DFT results

According to r2SCAN, Pt2IrO6 [P-3m1] has a theoretical density of 10.38 g cm⁻³, a ΔE vs. competing phases of 138 meV per atom, a cohesive energy of 4.54 eV per atom and a DOS at the Fermi level of 0.26 per eV per atom. At the r²SCAN+rVV10 level, InSbO3 [C2/c, monoclinic] shows a net magnetization of 0.00 μ_B/atom. At the r2SCAN level, Sr2Ga3Si4 [P2_1/m, monoclinic] shows a cell volume per atom of 21.9 Å3/atom. According to r2SCAN, Na2BaO2 [I-42d, tetragonal] has a cell volume per atom of 19.5 Å3/atom. According to r²SCAN+rVV10, rhombohedral perovskite CsGeBr3(10-14) has a γ_surf of 0.19 J/m2. At the r²SCAN+rVV10 level, Cu3VS3 [Imm2] shows a theoretical density of 4.83 g cm⁻³, a ΔE vs. competing phases of 179 meV per atom, a cohesive energy of 4.28 eV per atom and a DOS at the Fermi level of 0.29 per eV per atom. According to HSE06, AlB3C3 [R-3c, rhombohedral] has a theoretical band gap of 1.24 eV. According to r2SCAN, PrH3 [C2/m, monoclinic] has a cell volume per atom of 10.4 Å3/atom. At the r2SCAN level, Lu2Zn2O5 [I-42d, tetragonal] shows a theoretical density of 7.89 g cm⁻³, a ΔE vs. competing phases of 141 meV per atom and a cohesive energy of 5.60 eV per atom. At the r2SCAN level, BaIr2Si2 [I4/mmm, tetragonal] shows a bulk elastic modulus of 84 GPa. According to r2SCAN, Nb2Cr2C3(01-18) [R-3m, rhombohedral] has a γ_surf of 1.78 J/m2. According to r2SCAN, zincblende CrTe has a theoretical density of 4.90 g cm⁻³, a ΔE vs. competing phases of 191 meV per atom, a cohesive energy of 3.09 eV per atom and a DOS at the Fermi level of 0.60 per eV per atom. According to r²SCAN+rVV10, Ga2GeSb [R3m, rhombohedral] (spin-restricted) has a cell volume per atom of 25.2 Å3/atom. At the HSE06+D3 level, BN [R3m, rhombohedral] shows a net magnetization of 0.00 μ_B/atom. According to the learned potential PET-MAD, at its own relaxed structure and not DFT's, A15 Ta3Si [Pm-3n, cubic] has a volume V after geometry optimisation with a machine-learned force field of 16.58 Å3/atom, a MLFF-predicted E_form after MLFF relaxation of -0.329 eV per atom and a machine-learned force field energy above the hull of competing phases at MLFF-optimised geometries of 141 meV per atom. When Ta3Si (P42/n) is measured, the formation enthalpy is -154 kJ/mol, or -0.399 eV/atom (298 K). According to r²SCAN+rVV10, Ir2VO7 [Pna2_1, orthorhombic] has a theoretical density of 8.71 g cm⁻³, a ΔE vs. competing phases of 79 meV per atom, a cohesive energy of 5.40 eV per atom and a DOS at the Fermi level of 0.35 per eV per atom. At the r2SCAN level, KBe16Sb5O28 [Cmm2] shows a cell volume per atom of 9.2 Å3/atom. According to r2SCAN, Ta4CoC2(001) [Cmcm, orthorhombic] has a γ_surf of 3.01 J/m2. According to r²SCAN+U+rVV10, CrReF7 [P21] (remark: the magnetic order is undecided) has a highest magnetic moment on any atom of 2.83 μ_B, a saturation magnetization of 0.29 T, an abs(P(E_F)) of 100 % and an energy by which FM order is favored over the best competing order of -49.1 meV per magnetic atom. According to r²SCAN+U, BaTi2O4 [Pmma, orthorhombic] has a cell volume per atom of 14.6 Å3/atom. At the r2SCAN level, TaFeSi [Pnma, orthorhombic] (spin-restricted) shows a cell volume per atom of 13.2 Å3/atom. According to r²SCAN+DMFT at 600 K with a fixed double counting, paramagnetic, CuSbSe [Pmn2_1, orthorhombic] has an energy gap from paramagnetic DMFT of 0.0 eV, a DMFT mass enhancement of 1.00, a Sommerfeld constant per formula unit calculated within DMFT of 1.8 mJ/(mol K²), a largest instantaneous local magnetic moment along one axis from DMFT of 0.41 μ_B and a max. long-lived local moment m_z (DMFT, PM phase) of 0.01 μ_B. According to r2SCAN, Sr4Ca4Ti3Ge5O24(110) [I4_1/a, tetragonal] has a γ_surf of 1.42 J/m2. At the r2SCAN level, Fe8NiPt7 [P4/mmm] shows a highest magnetic moment on any atom of 3.28 μ_B, a saturation magnetization of 1.53 T, an abs(P(E_F)) of 55 % and an energy by which FM order is favored over the best competing order of 50 meV per magnetic atom. At the r²SCAN+rVV10 level, AgAsSe3 [Pca2_1, orthorhombic] shows a theoretical density of 5.40 g cm⁻³, a ΔE vs. competing phases of 68 meV per atom and a cohesive energy of 2.92 eV per atom. According to r2SCAN, SrV2O4Se2 [P-1, triclinic] (remark: the magnetic order is undecided) has a highest magnetic moment on any atom of 1.19 μ_B, a saturation magnetization of 0.22 T, an abs(P(E_F)) of 97 % and an energy by which FM order is favored over the best competing order of 0.0 meV per magnetic atom. At the r²SCAN+U level, Y2MnMoO6 [P2_1/c, monoclinic] shows a theoretical min. direct gap of 1.46 eV. According to r2SCAN, Be3P2 [P6_3/mmc, hexagonal] has a cell volume per atom of 13.7 Å3/atom. At the r²SCAN+rVV10 level, ScAs3Se6 [C2/c] shows a theoretical min. direct gap of 1.29 eV. According to PBEsol+DMFT at 600 K, paramagnetic, NaSrNbVO6 [P2_1, monoclinic] has a largest instantaneous local magnetic moment along one axis from DMFT of 1.57 μ_B, a max. long-lived local moment m_z (DMFT, PM phase) of 0.96 μ_B and an energy gap from paramagnetic DMFT of 0.4 eV. At the r2SCAN level, FeHf2ZrN5 [C2/m] shows a highest magnetic moment on any atom of 3.25 μ_B, a saturation magnetization of 0.00 T and an energy by which FM order is favored over the best competing order of -444 meV per magnetic atom. According to r2SCAN, Mg2MoO5 [P2_1/m, monoclinic] has a theoretical min. direct gap of 2.65 eV.